Calculated properties

## Sc2Al2SiO8 (space group C2/m)
SevenNet-0 (machine-learned potential) results
heat of formation: -3.0 eV atom⁻¹

## ordered SnS1.5Se0.5, 2D form
GGA-PBE results
remark: doubtful: it includes the strain energy of another functional's geometry
heat of formation: -0.3 eV atom⁻¹